First-principles data

At the PET-OMat-S+D3(BJ) (machine-learned potential) level, HfO2 (P42/nmc, #137) shows a softest optical mode frequency at q = 0 (negative if unstable) of 77.87 cm^-1.